r2SCAN gives La₂ZnPtO₆ (P2₁/c) a net magnetic moment of 0.00 μB per atom.
r2SCAN predicts that a (100)-oriented surface of B1 barium telluride has an ionization potential of 4.51 eV. When BaTe (cubic, Fm-3m) is measured, the ionisation energy is 4.8 eV (298 K, photoelectric threshold).